Nb2SrO6 in P21/c, (011) surface plane by r2SCAN meta-GGA → surface energy 0.97 J/m²
zinc-blende BeO by r2SCAN+rVV10 → density ρ 3.05 g/cc, energy above the lowest-energy combination of other phases 7 meV atom⁻¹, E_coh per atom 6.38 eV atom⁻¹; vs experiment: BeO (P63mc): density 3.025 g/cm³ (given as relative density), cohesive energy 1172 kJ/mol (heats of formation)
CsB3Se5 in P212121 by an independent-particle absorption spectrum (r2SCAN+rVV10, shifted to HSE06's gap) (remark: 0.38 eV above the gap) → photon energy at α = 1 × 10⁴ cm⁻¹ 3.08 eV
Y3InSe6 in Cmc21 by r2SCAN+rVV10 → lattice thermal conductivity along the a axis at 300 K from the Boltzmann transport equation with r2SCAN 2.24 W/(m·K), b-axis lattice thermal conductivity at 300 K from the Boltzmann transport equation with r2SCAN 1.68 W/(m·K), phonon thermal conductivity along the c axis at 300 K from r2SCAN Boltzmann transport calculations 2.50 W/(m·K), phonon mean free path at 50% cumulative lattice thermal conductivity at 300 K (BTE, r2SCAN) 45.6 nm, isotope-pure κph at T = 300 K, averaged over directions (BTE, r2SCAN) 2.16 W/(m·K), four-phonon contribution to the total scattering rate of heat-carrying phonons at 300 K (BTE, r2SCAN) 4.8 %
MgAl2O4 in Imma, temperature: 300, grain: 20 by r2SCAN meta-GGA → κL along the highest-κ direction at 300 K (r2SCAN, BTE) 47.91 W/(m·K), isotope-pure κph at T = 300 K, averaged over directions (BTE, r2SCAN) 48.17 W/(m·K), four-phonon contribution to the total scattering rate of heat-carrying phonons at 300 K (BTE, r2SCAN) 3.0 %, phonon mean free path at 50% cumulative lattice thermal conductivity at 300 K (BTE, r2SCAN) 104.4 nm, lattice thermal conductivity along the a axis at 300 K from the Boltzmann transport equation with r2SCAN 46.27 W/(m·K), b-axis lattice thermal conductivity at 300 K from the Boltzmann transport equation with r2SCAN 47.78 W/(m·K); vs experiment: MgAl2O4 (Fd-3m): thermal conductivity 15 W/(m K) (ceramic)
Mn10Ge3Si3 in P-62m by r2SCAN meta-GGA → bulk modulus K 131 GPa
Ga4Au4Ba3 in Immm, (105) surface plane by r2SCAN meta-GGA → surface energy 0.68 J/m²
Sc3LiSb4 in Pm-3m by r2SCAN meta-GGA → net spin moment 0.00 μB/atom
Hf2IrAl3 in P63/mmc, (21-30) surface by DFT (PBEsol) → surface energy 2.01 J/m²
Ag2SiO3 in P21/c by r2SCAN meta-GGA → density ρ 6.04 g/cc, energy above the lowest-energy combination of other phases 36 meV atom⁻¹, E_coh per atom 4.71 eV atom⁻¹; vs experiment: Ag2SiO3 (orthorhombic, P212121): density 6070 kg/m³
V2TiO4 in Fd-3m by r2SCAN+U with independent particles and r2SCAN+U's gap, at long wavelengths → long-wavelength birefringence in the independent-particle approximation 0.020, independent-particle refractive index in the long-wavelength limit 2.67
Mo2NbTaC2N2 in P3m1 by r2SCAN meta-GGA → ρ(300 K) 45.1 μΩ·cm